Simulation summary

crystal	symmetry	case	method	electron affinity χ [eV]
calcium nitride fluoride (Ca₂NF)	Fd3̄m	(210) surface plane, Ca termination above Ca₂N₂F₂, from the bulk band edges	HSE	0.38